Simulation summary

At the rev-vdW-DF2 level, Ru(10-15) (stepped surface) with Hf on one top-plane Ru site shows a height of Hf relative to the top atomic plane of the clean surface of 0.19 Å, a distance of Hf from the ideal lattice position of 0.24 Å, a shortest Hf–Ru distance of 2.68 Å, a Bader charge on Hf of 1.25 e and a maximum atomic displacement d_max in the host of 0.07 Å.
At the rev-vdW-DF2 level, Hf-substituted Al3Sc(111) (one Al replaced in the terminating Al/Sc plane) shows a height of Hf relative to the top atomic plane of the clean surface of 0.06 Å, a distance of Hf from the ideal lattice position of 0.06 Å, a shortest Hf–Sc distance of 2.93 Å, a shortest Hf–Al distance of 2.94 Å, a Bader charge on Hf of 0.31 e and a maximum atomic displacement d_max in the host of 0.06 Å.
According to rev-vdW-DF2, substitutional Hf at the Mo site 4.1 Å below the Si-terminated Mo3Si(110) surface has a height of Hf relative to the top atomic plane of the clean surface of -4.06 Å, a distance of Hf from the ideal lattice position of 0.04 Å, a shortest Hf–Mo distance of 2.50 Å, a shortest Hf–Si distance of 2.76 Å, a Bader charge on Hf of 1.07 e and a maximum atomic displacement d_max in the host of 0.08 Å.
At the rev-vdW-DF2 level, hafnium incorporated at one Al lattice site 1.1 Å beneath the Al3Ta(110) surface (Al-terminated) shows a height of Hf relative to the top atomic plane of the clean surface of -1.18 Å, a distance of Hf from the ideal lattice position of 0.12 Å, a shortest Hf–Al distance of 2.81 Å, a shortest Hf–Ta distance of 2.82 Å, a Bader charge on Hf of 0.75 e and a maximum atomic displacement d_max in the host of 0.11 Å.
According to rev-vdW-DF2, the Hf_Si defect 4.2 Å beneath the Si-terminated MnP-type RhSi(011) surface (indexed with b < a < c) (remark: a whole plane shifted sideways, so it may depend on the slab's size) has a height of Hf relative to the top atomic plane of the clean surface of -4.24 Å, a distance of Hf from the ideal lattice position of 0.59 Å, a shortest Hf–Rh distance of 2.50 Å, a shortest Hf–Si distance of 2.86 Å, a Bader charge on Hf of 1.56 e and a maximum atomic displacement d_max in the host of 0.67 Å.
At the rev-vdW-DF2 level, Hf in place of one Si atom 4.9 Å below the Ni/Si-terminated NiSi(111) surface (axes b < a < c) shows a height of Hf relative to the top atomic plane of the clean surface of -4.65 Å, a distance of Hf from the ideal lattice position of 0.37 Å, a shortest Hf–Ni distance of 2.46 Å, a shortest Hf–Si distance of 2.81 Å, a Bader charge on Hf of 1.48 e and a maximum atomic displacement d_max in the host of 0.49 Å.
According to rev-vdW-DF2, Pd(111) with one Pd atom 4.5 Å below the surface replaced by Hf has a height of Hf relative to the top atomic plane of the clean surface of -4.47 Å, a distance of Hf from the ideal lattice position of 0.04 Å, a shortest Hf–Pd distance of 2.75 Å, a Bader charge on Hf of 1.71 e and a maximum atomic displacement d_max in the host of 0.06 Å.